r2SCAN predicts that interstitial F at the coincidence interface of NiAl(110) with Ta-terminated WC-type TaN(0001) (most stable interstitial site, one solute atom per 1.51 nm², matched at 13:20 surface cells, rotated by 16.1°, TaN strained by 1.5% and -0.6%) (remark: not checked against measurements; an idealized interface, with no sites tried inside the TaN) has a segregation energy referenced to an interstitial site in bulk NiAl (negative values favor segregation) of -1.49 eV. r2SCAN predicts that interstitial N at the Σ5 (210)[001] symmetric tilt grain boundary in CsCl-type NiAl (one solute atom per 0.73 nm²) (remark: not checked against measurements) has a segregation energy at the most stable site, relative to an interstitial site in bulk NiAl (negative = favourable) of -1.76 eV.